Simulation summary

| formula | space group | system | method | result | experiment |
|---|---|---|---|---|---|
| monoclinic PdNb2Se6 | C2/m | - | r2SCAN+rVV10 | lowest zone-center optical phonon frequency (negative if imaginary) 63.17 cm^-1 | - |
| tetragonal ZnGa2SiP4 | I-42m | - | GGA-PBEsol | lowest zone-center optical phonon frequency (negative if imaginary) 100.3 cm^-1 | - |
| rhombohedral BaSrSe2O6 | R-3 | +1.5% uniaxial strain along [1-100], other dimensions held | r²SCAN | lowest zone-center optical phonon frequency (negative if imaginary) 71.42 cm^-1; mean electronic dielectric constant ε∞ 2.997; directionally averaged long-wavelength refractive index 1.731 | - |
| NbVRu | I4mm | - | r²SCAN | lowest zone-center optical phonon frequency (negative if imaginary) 158.7 cm^-1 | - |
| monoclinic Li5CuO4 | C2/m | -0.5% biaxial strain in the (100) plane | GGA-PBEsol | lowest zone-center optical phonon frequency (negative if imaginary) 244.2 cm^-1 | - |
| Sc4AsSe3 | Cmmm | +2% biaxial strain in the (001) plane | r²SCAN | lowest zone-center optical phonon frequency (negative if imaginary) 88.80 cm^-1 | - |
| orthorhombic Cd2Zn3S2Se3 | Imm2 | -1.5% uniaxial strain along [010] | GGA-PBEsol | lowest zone-center optical phonon frequency (negative if imaginary) 33.12 cm^-1 | - |
| orthorhombic LaAuZn2Ga | Imm2 | - | PET-OMat-S (machine-learned potential) | lowest zone-center optical phonon frequency (negative if imaginary) 29.81 cm^-1 | - |
| tetragonal BaSO4 | I4_1/amd | - | GGA-PBEsol | lowest zone-center optical phonon frequency (negative if imaginary) 72.98 cm^-1; mean electronic dielectric constant ε∞ 2.749; directionally averaged long-wavelength refractive index 1.658; birefringence Δn (ne − no) 0.103 | BaSO4 (Pnma): refractive index 1.637 (single value); BaSO4 (barytes, Pnma): size of the birefringence 0.012 (at 589 nm, gamma minus alpha) |
| LiTiRuP | F-43m | - | DFT-LDA | lowest zone-center optical phonon frequency (negative if imaginary) 262.8 cm^-1 | - |
| K2NaIrH6 | Fm-3m | +1.6% biaxial strain in the (110) plane, other dimensions held | GGA-PBEsol | lowest zone-center optical phonon frequency (negative if imaginary) 110.1 cm^-1; mean electronic dielectric constant ε∞ 3.518; directionally averaged long-wavelength refractive index 1.876 | - |
| BaGa2S2Se2 | Cccm | - | GGA-PBEsol | lowest zone-center optical phonon frequency (negative if imaginary) 35.27 cm^-1; mean electronic dielectric constant ε∞ 5.759; lattice thermal conductivity at room temperature, averaged over x, y and z 2.567 W/m·K; average lattice thermal conductivity of the isotopically pure crystal at room temperature 2.604 W/m·K; directionally averaged long-wavelength refractive index 2.400 | - |
| cubic HgCd3Se4 | P-43m | - | r²SCAN | lowest zone-center optical phonon frequency (negative if imaginary) 26.38 cm^-1 | - |
| trigonal TlSiS3 | P-31m | - | rVV10 | lowest zone-center optical phonon frequency (negative if imaginary) 22.65 cm^-1 | - |
| orthorhombic CdLaY | Cmcm | - | GGA-PBEsol | lowest zone-center optical phonon frequency (negative if imaginary) 59.02 cm^-1; λ 0.456; electron mean free path λ (300 K) 3.478 nm | - |
| orthorhombic Cu2SnS3 | Imm2 | - | HSE03 | lowest zone-center optical phonon frequency (negative if imaginary) 64.87 cm^-1 | - |